Computed values

A surface O atom (bonded to Si, and to Si of the adsorbate; 0.4 Å below the adsorbate-free surface's top heavy atom) beside the adsorbed product of the step O-Si(OEt)3* + H2O → O-Si(OH)(OEt)2* + EtOH (earlier: Si(OEt)4 binds at O-H and loses OEt as EtOH) on α-cristobalite SiO2(101) with 4.9 single silanols per nm² (coverage 0.61 per nm²) was studied in r2SCAN ΔSCF on r2SCAN+rVV10 geometries (remark: its lab check passed, but had no case like this; the product may have lower forms), where its core-level O 1s binding energy (from the vacuum level of the adsorbate-free surface, calibrated to one measured line) equals 538.09 eV, its core-level O 1s binding-energy shift (relative to the substrate's own line) equals 0.11 eV, its initial-state part of the O 1s shift (relative to the substrate's own line) equals 0.10 eV and its final-state (screening) part of the O 1s shift (relative to the substrate's own line) equals 0.01 eV. Within HSE06 ΔSCF on r2SCAN+rVV10 geometries, an O atom (bonded to Mo) of intact adsorbed MoO2Cl2 on fluorinated monoclinic HfO$_2$($\bar{1}$11) with a surface F density of 18.3 × 10¹⁴ cm⁻² (adsorption density 0.76 nm⁻²) (remark: its lab check passed, but had no case like this; the surface is metastable, as it has a lower form; a bond of the surface opens) is found to have a core-level O 1s binding energy (from the vacuum level of the adsorbate-free surface, calibrated to one measured line) of 538.69 eV and a core-level O 1s binding-energy shift (relative to the substrate's own line) of 0.74 eV. Within PBEsol ΔSCF on r2SCAN+rVV10 geometries, an O atom (in C3H5O2; bonded to C, and to Al of the surface) of reacted EtCOOH (split into C3H5O2 (on Al) and H (on O)) on bare, unpassivated (0001) surface of the α polymorph of Al$_2$O$_3$ (adsorption density 0.73 nm⁻²) (remark: other products may be lower) is found to have a core-level O 1s binding energy (from the vacuum level of the adsorbate-free surface, calibrated to one measured line) of 537.53 eV and a core-level O 1s binding-energy shift (relative to the substrate's own line) of 2.07 eV. A surface O atom (bonded to Ga, and to W of the adsorbate; 0.6 Å below the adsorbate-free surface's top heavy atom) beside the adsorbed product of the step O-WF5* + H2O → O-WF4(OH)* + HF (earlier: WF6 binds at O-H and loses F as HF) on InGaZnO$_4$ (amorphous, 6.9 surface OH per nm²) (adsorption density 0.86 nm⁻²) was studied in r2SCAN ΔSCF on r2SCAN+rVV10 geometries (remark: its lab check passed, but had no case like this; one small patch, and a learned potential made the glass; the surface is metastable, as it has a lower form; the product may have lower forms), where its core-level O 1s binding energy (from the vacuum level of the adsorbate-free surface, calibrated to one measured line) equals 536.51 eV, its core-level O 1s binding-energy shift (relative to the substrate's own line) equals 1.96 eV, its initial-state part of the O 1s shift (relative to the substrate's own line) equals 1.62 eV and its final-state (screening) part of the O 1s shift (relative to the substrate's own line) equals 0.34 eV.